Crystal, Theory, Remark, TS Hf···N distance (bond cleavage) [Å], Magnitude of the imaginary frequency at the transition state in the rigid-slab approximation [cm-1], net charge on the adsorbate at the saddle point (Bader partitioning) [e], Change in forward activation energy on including zero-point energy [eV]
elementary step Hf(NH2)Cl4* → HfCl4* + NH2* on HfN(100) with mixed Hf/N termination, rev-vdW-DF2, the program warned about an electronic state, 2.97, 185, -1.33, -0.01